First-principles data

We ran hybrid DFT (HSE06) on V_O–Se complex near the a-SiO<sub>2</sub>/a-InGaZnO<sub>4</sub> interface, model 2 (depth in a-InGaZnO<sub>4</sub> = 1.2 Å, relative to interface 1) (remark: one site in one model; shallow levels aren't counted; its depth differs with its charge) and found that its stable charge with the Fermi level at the VBM of amorphous InGaZnO4 is 2 e and its stable charge with the Fermi level at the CBM of amorphous InGaZnO4 is 0.00 e.